Computed values

orthorhombic ZnLiNaP<sub>2</sub>O<sub>7</sub> [C222<sub>1</sub>] was studied in r2SCAN, where its number of 3d electrons per zinc atom in filled states equals 9.9, its mean energy of the filled zinc 3d states measured from the valence band edge equals -3.83 eV, its number of 3p electrons per phosphorus atom in filled states equals 1.1, its mean energy of the filled phosphorus 3p states measured from the valence band edge equals -5.05 eV, its number of 2p electrons per oxygen atom in filled states equals 5.1 and its mean energy of the filled oxygen 2p states measured from the valence band edge equals -2.78 eV.

Within r²SCAN+U, orthorhombic Na<sub>2</sub>FeCl<sub>4</sub> (sodium iron chloride) [Pbam] is found to have a number of 3d electrons per iron atom in filled states of 6.2, a mean energy of the filled iron 3d states measured from the valence band edge of -3.34 eV, a number of 3p electrons per chlorine atom in filled states of 5.7 and a mean energy of the filled chlorine 3p states measured from the valence band edge of -2.41 eV.

Within r2SCAN, tetragonal Ca<sub>2</sub>YIn<sub>3</sub> intermetallic [P4/mmm] is found to have a number of 4d electrons per yttrium atom in filled states of 2.1, an E<sub>F</sub>-referenced center of mass of the occupied Y 4d partial DOS of -1.98 eV, a number of 5s electrons per indium atom in filled states of 1.4, an E<sub>F</sub>-referenced center of mass of the occupied In 5s partial DOS of -5.48 eV, a number of 5p electrons per indium atom in filled states of 2.6 and an E<sub>F</sub>-referenced center of mass of the occupied In 5p partial DOS of -1.78 eV.

Cs2UO2(P2O7) [Pmmn] was studied in r2SCAN, where its number of 3p electrons per phosphorus atom in filled states equals 1.1, its mean energy of the filled phosphorus 3p states measured from the valence band edge equals -4.90 eV, its number of 2p electrons per oxygen atom in filled states equals 4.8 and its mean energy of the filled oxygen 2p states measured from the valence band edge equals -2.52 eV.

trigonal Nb<sub>10</sub>Ge<sub>6</sub>B [P-31m] was studied in r2SCAN, where its number of 2p electrons per boron atom in filled states equals 2.4 and its E<sub>F</sub>-referenced center of mass of the occupied B 2p partial DOS equals -3.19 eV.

tetragonal ScHfZrRh intermetallic [P4mm] was studied in r2SCAN, where its number of 3d electrons per scandium atom in filled states equals 1.7, its E<sub>F</sub>-referenced center of mass of the occupied Sc 3d partial DOS equals -1.91 eV, its number of 5d electrons per hafnium atom in filled states equals 2.9, its E<sub>F</sub>-referenced center of mass of the occupied Hf 5d partial DOS equals -2.18 eV, its number of 4d electrons per zirconium atom in filled states equals 3.2 and its E<sub>F</sub>-referenced center of mass of the occupied Zr 4d partial DOS equals -1.25 eV.

cubic K<sub>4</sub>PbNp<sub>3</sub>O<sub>12</sub> (potassium lead neptunium oxide) [Im-3m] was studied in r²SCAN+U, where its number of 6d electrons per neptunium atom in filled states equals 1.7, its mean energy of the filled neptunium 6d states measured from the valence band edge equals -3.51 eV, its number of 5f electrons per neptunium atom in filled states equals 3.6, its mean energy of the filled neptunium 5f states measured from the valence band edge equals -1.82 eV, its number of 2p electrons per oxygen atom in filled states equals 4.6 and its mean energy of the filled oxygen 2p states measured from the valence band edge equals -2.51 eV.

triclinic Bi<sub>4</sub>V<sub>2</sub>O<sub>11</sub> (bismuth vanadium oxide) [P1] was studied in r2SCAN, where its number of 2p electrons per oxygen atom in filled states equals 4.9 and its mean energy of the filled oxygen 2p states measured from the valence band edge equals -2.63 eV.

Within r2SCAN, orthorhombic RhInSn<sub>2</sub> intermetallic [Cmcm] is found to have a number of 5s electrons per tin atom in filled states of 1.4, an E<sub>F</sub>-referenced center of mass of the occupied Sn 5s partial DOS of -7.63 eV, a number of 5p electrons per tin atom in filled states of 2.5 and an E<sub>F</sub>-referenced center of mass of the occupied Sn 5p partial DOS of -3.97 eV.

Within r2SCAN, orthorhombic Mg<sub>8</sub>Rh<sub>2</sub>Bi<sub>3</sub> intermetallic [Cmmm] is found to have a number of 4d electrons per rhodium atom in filled states of 9.1, an E<sub>F</sub>-referenced center of mass of the occupied Rh 4d partial DOS of -1.95 eV, a number of 6s electrons per bismuth atom in filled states of 1.9, an E<sub>F</sub>-referenced center of mass of the occupied Bi 6s partial DOS of -11.18 eV, a number of 6p electrons per bismuth atom in filled states of 4.3 and an E<sub>F</sub>-referenced center of mass of the occupied Bi 6p partial DOS of -2.81 eV.

ZrTiAu2Ge4 [P4mm] was studied in r2SCAN, where its number of 4s electrons per germanium atom in filled states equals 1.5, its E<sub>F</sub>-referenced center of mass of the occupied Ge 4s partial DOS equals -8.56 eV, its number of 4p electrons per germanium atom in filled states equals 2.8 and its E<sub>F</sub>-referenced center of mass of the occupied Ge 4p partial DOS equals -3.43 eV.

Within r2SCAN, tetragonal TaNbNiPd intermetallic [P4mm] is found to have a number of 5d electrons per tantalum atom in filled states of 3.9, an E<sub>F</sub>-referenced center of mass of the occupied Ta 5d partial DOS of -2.82 eV, a number of 4d electrons per niobium atom in filled states of 4.2, an E<sub>F</sub>-referenced center of mass of the occupied Nb 4d partial DOS of -2.67 eV, a number of 3d electrons per nickel atom in filled states of 8.8 and an E<sub>F</sub>-referenced center of mass of the occupied Ni 3d partial DOS of -2.23 eV.

Within r2SCAN, Li3CeBi2S6 [C2/m] is found to have a number of 5d electrons per cerium atom in filled states of 1.8, a number of 4f electrons per cerium atom in filled states of 1.2, a mean energy of the filled cerium 4f states measured from the valence band edge of -0.28 eV, a number of 6s electrons per bismuth atom in filled states of 2.0, a mean energy of the filled bismuth 6s states measured from the valence band edge of -10.97 eV and a number of 6p electrons per bismuth atom in filled states of 2.1.

orthorhombic Sn<sub>2</sub>Ga<sub>3</sub>RhScY<sub>2</sub> [Amm2] was studied in r2SCAN, where its number of 4s electrons per gallium atom in filled states equals 1.1, its E<sub>F</sub>-referenced center of mass of the occupied Ga 4s partial DOS equals -7.01 eV, its number of 4p electrons per gallium atom in filled states equals 2.2, its E<sub>F</sub>-referenced center of mass of the occupied Ga 4p partial DOS equals -3.64 eV, its number of 5s electrons per tin atom in filled states equals 1.3 and its E<sub>F</sub>-referenced center of mass of the occupied Sn 5s partial DOS equals -8.14 eV.

Within r2SCAN, orthorhombic TaNb<sub>6</sub>Sb (tantalum niobium antimonide) [Amm2] is found to have a number of 5p electrons per antimony atom in filled states of 3.4 and an E<sub>F</sub>-referenced center of mass of the occupied Sb 5p partial DOS of -4.36 eV.

Within r2SCAN, orthorhombic Sr<sub>3</sub>In<sub>2</sub>Sn<sub>3</sub> intermetallic [Cmcm] is found to have a number of 5s electrons per indium atom in filled states of 1.3, an E<sub>F</sub>-referenced center of mass of the occupied In 5s partial DOS of -6.00 eV, a number of 5p electrons per indium atom in filled states of 2.3, an E<sub>F</sub>-referenced center of mass of the occupied In 5p partial DOS of -3.19 eV, a number of 5s electrons per tin atom in filled states of 1.5 and an E<sub>F</sub>-referenced center of mass of the occupied Sn 5s partial DOS of -7.24 eV.